Within r2SCAN ΔSCF, substitutional P on the O site in alpha-Al2O3 (charge +1, atom: O with 1 P at 1.84 Å and 3 Al at 1.92 to 2.09 Å, 1.8 Å from the defect) (remark: such values missed their lab check) is found to have an O 1s binding energy shift with respect to the pristine bulk of 1.42 eV, an initial-state contribution to the O 1s core-level shift relative to the perfect crystal of 2.11 eV and a core-hole screening component of the oxygen 1s XPS chemical shift vs. the defect-free crystal of -0.69 eV.

An O atom (of a hydroxyl; neighbours Zn at 2.01 Å (which has 4 O), Zn at 2.10 Å (4 O), Zn at 2.19 Å (4 O); H at 0.988 Å; 0.99 Å from the defect) at interstitial H (charge -1; as a hydroxyl; nearest metals Zn at 2.4 Å, Zn at 2.5 Å, Zn at 2.6 Å, In at 3.1 Å and Ga at 3.3 Å) in InGaZnO4 in a low-density amorphous state at 5.24 g/cm³ was studied in r2SCAN ΔSCF (remark: a learned potential made the glass; metals trap two of the electrons, and in HSE06 such forms are almost never as stable as charge +1; includes a lasting rearrangement of the glass; without the cell's charged background, about 0.2 eV higher per unit of positive charge), where its O 1s chemical shift in binding energy, referenced to the average of all O sites in the defect-free film equals 1.00 eV.

Within HSE06 ΔSCF on r2SCAN geometries, substitutional S on the O site in bixbyite In2O3 (charge +2, atom: O with 1 S at 1.68 Å and 2 In at 2.27 to 2.29 Å, 1.7 Å from the defect) (remark: such values missed their lab check) is found to have an O 1s binding energy shift with respect to the pristine bulk of 2.70 eV.

An O atom (bonded to 1 H at 0.97 Å and 2 Si at 1.74 to 1.75 Å; bonded to the added H; 6.3 Å into the amorphous SiO2 from the interface) at interstitial H (charge +1; 6.7 Å into the amorphous SiO2 from the interface) in a stack of m-phase HfO2(001) on an amorphous SiO2 layer was studied in PBEsol ΔSCF on HSE06 geometries (remark: atoms' shifts narrowly missed their lab check; one small model of the interface), where its E_B(O 1s, with defect) − E_B(O 1s, same atom without defect) equals 4.04 eV, its initial-state contribution to the O 1s core-level shift relative to the same atom without the defect equals 3.78 eV and its ΔE_B^final(O 1s), screening term only, vs. the same atom without the defect equals 0.26 eV.

Within r2SCAN ΔSCF, an O atom (neighbours Ga at 1.93 Å (which has 5 O), Zn at 2.01 Å (4 O), In at 2.17 Å (6 O), In at 2.28 Å (5 O); 2.52 Å from the defect) at an O vacancy holding two H (charge 0; as two H on metals; the missing O was bonded to 3 In and 1 Zn; nearest metals Zn at 2.1 Å, In at 2.2 Å, In at 2.3 Å, In at 2.5 Å and Zn at 3.1 Å) in a-In–Ga–Zn–O with cation ratio In:Ga:Zn = 4:2:3 (remark: not checked against measurements; a learned potential made the glass) is found to have an O 1s chemical shift in binding energy, referenced to the average of all O sites in the defect-free film of -0.22 eV.

Within r2SCAN ΔSCF on HSE06 geometries, an O atom (bonded to 3 Al at 1.81 to 1.97 Å; 3.2 Å into the amorphous Al2O3 from the interface at the N face (000-1) of Al0.25Ga0.75N) in a stack of Al2O3/Al0.25Ga0.75N(0001) interface (remark: atoms' shifts narrowly missed their lab check; one small model of the interface; the glass has partly ordered) is found to have a core-level shift (CLS) of O 1s from its mean binding energy at interior sites of the amorphous Al2O3 of -0.41 eV.

An O atom (neighbours Zn at 1.94 Å (which has 4 O), Zn at 1.97 Å (4 O), In at 2.29 Å (5 O), In at 2.47 Å (6 O); 1.57 Å from the defect) at an O vacancy holding one H (charge -1; as H on metal; the missing O was bonded to 2 In and 2 Zn; nearest metals Zn at 1.8 Å, In at 2.0 Å, In at 2.3 Å, Zn at 2.4 Å and Zn at 3.3 Å) in amorphous In-Zn oxide (In:Zn = 1:3) was studied in HSE06 ΔSCF on r2SCAN geometries (remark: not checked against measurements; a learned potential made the glass; it may ionize in a larger cell; metals trap two of the electrons, and in HSE06 such forms are almost never as stable as charge +1; without the cell's charged background, about 0.2 eV higher per unit of positive charge), where its O 1s chemical shift in binding energy, referenced to the average of all O sites in the defect-free film equals -0.76 eV.

Within r2SCAN ΔSCF on r2SCAN+rVV10 geometries, an O atom (in C3H7AlO; bonded to C and Al; accepting an H bond from O) of the adsorbed product of the step O-AlMe(OiPr)* + H → O-Al(OiPr)* + CH4 (earlier: AlMe2(OiPr) monomer binds at O-H and loses Me as CH4) on low-cristobalite SiO2 (101) facet terminated by single silanols at 4.9/nm² (coverage 0.61 per nm²) (remark: not checked against measurements; the product may have lower forms) is found to have an O 1s XPS chemical shift vs. the O atom bonded to C and Al in gas-phase dimethylaluminium isopropoxide (DMAI) of -0.04 eV, an initial-state part of the O 1s shift (relative to O bonded to C and Al in gaseous AlMe2(OiPr)) of 0.76 eV and a final-state (screening) part of the O 1s shift (relative to O bonded to C and Al in gaseous AlMe2(OiPr)) of -0.80 eV.

An O atom (bonded to 1 Zn at 1.95 Å and 2 In at 2.01 to 2.08 Å; 5.7 Å into the amorphous InGaZnO4 from the interface) in a stack of amorphous InGaZnO4 capped with amorphous SiO2 was studied in PBEsol ΔSCF on HSE06 geometries (remark: atoms' shifts narrowly missed their lab check; one small model of the interface), where its core-level shift (CLS) of O 1s from its mean binding energy at interior sites of the amorphous InGaZnO4 equals -0.34 eV, its O 1s BE shift due to initial-state effects, relative to the average BE inside the a-InGaZnO4 layer equals -0.34 eV and its final-state contribution to the O 1s core-level shift relative to the mean line inside the amorphous InGaZnO4 equals 0.00 eV.

An O atom (neighbours Ga at 1.94 Å (which has 5 O), Zn at 1.98 Å (4 O), In at 2.29 Å (5 O), In at 2.33 Å (5 O); 2.51 Å from the defect) at an O vacancy holding one H (charge +1; as H on metal; the missing O was bonded to 1 In, 1 Ga and 1 Zn; nearest metals Ga at 1.7 Å, Zn at 2.1 Å, In at 2.1 Å, In at 3.6 Å and In at 3.8 Å) in amorphous In-Ga-Zn oxide (In:Ga:Zn = 2:1:1) was studied in r2SCAN ΔSCF (remark: not checked against measurements; a learned potential made the glass; without the cell's charged background, about 0.2 eV higher per unit of positive charge), where its O 1s chemical shift in binding energy, referenced to the average of all O sites in the defect-free film equals -0.05 eV.

Within PBEsol ΔSCF on r2SCAN+rVV10 geometries, an O atom (bonded to C, and to Ru of the surface) of intact adsorbed acetic acid on adsorbate-free Ru(0001) (coverage 0.99 per nm²) (remark: not checked against measurements) is found to have a ΔBE(O 1s) vs. O bonded to C in AcOH(g) (adsorbate-free surface work function Φ added) of -0.84 eV.

Substitutional Sn on the Hf site in monoclinic HfO2 (space group P21/c) (charge -2, atom: O with 2 Hf at 1.98 to 2.07 Å and 1 Sn at 2.16 Å, 2.2 Å from the defect) was studied in PBEsol ΔSCF on r2SCAN geometries (remark: such values missed their lab check), where its O 1s BE shift referenced to the same crystallographic site in the pristine host equals -0.83 eV and its O 1s XPS chemical shift vs. the mean of all oxygen sites in the defect-free crystal equals -1.07 eV.

An O atom (neighbours Ga at 1.79 Å (which has 4 O), Zn at 1.87 Å (5 O), In at 2.12 Å (4 O); 3.97 Å from the defect) at an O vacancy holding one H (charge -1; as H on metal; the missing O was bonded to 1 In and 3 Ga; nearest metals Ga at 1.8 Å, Ga at 2.2 Å, In at 2.2 Å, Ga at 2.4 Å and Ga at 3.0 Å) in a-In–Ga–Zn–O with cation ratio In:Ga:Zn = 1:3:2 was studied in r2SCAN ΔSCF (remark: not checked against measurements; a learned potential made the glass; metals trap two of the electrons, and in HSE06 such forms are almost never as stable as charge +1; includes a lasting rearrangement of the glass; without the cell's charged background, about 0.2 eV higher per unit of positive charge), where its O 1s chemical shift in binding energy, referenced to the average of all O sites in the defect-free film equals -0.72 eV.

Within r2SCAN ΔSCF, an O atom (neighbours Zn at 1.83 Å (which has 3 O), Ga at 1.88 Å (5 O), Zn at 2.15 Å (5 O), In at 2.33 Å (6 O); 2.44 Å from the defect) at an O vacancy holding one H (charge -1; as H on metal; the missing O was bonded to 1 Ga and 3 Zn; nearest metals Zn at 1.7 Å, Zn at 1.8 Å, Zn at 2.3 Å, Ga at 2.8 Å and In at 3.5 Å) in a-In–Ga–Zn–O with cation ratio In:Ga:Zn = 1:2:1 (remark: not checked against measurements; a learned potential made the glass; metals trap two of the electrons, and in HSE06 such forms are almost never as stable as charge +1; without the cell's charged background, about 0.2 eV higher per unit of positive charge) is found to have an O 1s chemical shift in binding energy, referenced to the average of all O sites in the defect-free film of 0.01 eV.

An O atom (bonded to 2 Si at 1.62 to 1.65 Å with an angle of 149°; 1.6 Å from the defect's centre; 0.3 Å into the Si from the interface) at a regular Si-Si bond with added 2 F (charge 0; 0.6 Å into the Si from the interface) in a stack of SiO2/Si(001) (model 3) was studied in HSE06 ΔSCF (remark: atoms' shifts narrowly missed their lab check; one small model of the interface; atoms move off their sites), where its E_B(O 1s, with defect) − E_B(O 1s, same atom without defect) equals 0.52 eV.

Within HSE06 ΔSCF on r2SCAN geometries, an O atom (neighbours Zn at 1.91 Å (which has 3 O), Zn at 1.96 Å (5 O), In at 2.08 Å (4 O); 2.77 Å from the defect) at an O vacancy (charge 0; the missing O was bonded to 1 In, 1 Ga and 2 Zn; nearest metals Ga at 1.7 Å, Zn at 1.7 Å, Zn at 1.9 Å, In at 2.8 Å and Ga at 3.5 Å) in a-In–Ga–Zn–O with cation ratio In:Ga:Zn = 1:3:6 (remark: not checked against measurements; a learned potential made the glass) is found to have an O 1s chemical shift in binding energy, referenced to the average of all O sites in the defect-free film of -0.76 eV.